Crystal	Space group	Method	Remark	d33 (SHG) [pm/V]	d22 (SHG) [pm/V]	d31 (SHG) [pm/V]
CaSn(SO4)3	R3c	r2SCAN	signs depend on the cell's orientation	1.00	0.23	0.17